Calculated properties

A Zn atom (bonded to 3 O; 3.49 Å from the defect) at an O vacancy holding one H (charge +1; as H on metal; the missing O was bonded to 4 Zn; nearest metals Zn at 1.8 Å, Zn at 1.9 Å, Zn at 2.6 Å, Zn at 2.7 Å and Zn at 3.1 Å) in a-Ga-Zn-O (cation ratio Ga:Zn = 1:5) was studied in HSE06 on r2SCAN geometries (remark: such values missed their lab check; a learned potential made the glass), where its C_Q (e²qQ/h) of ⁶⁷Zn equals 53.1 MHz.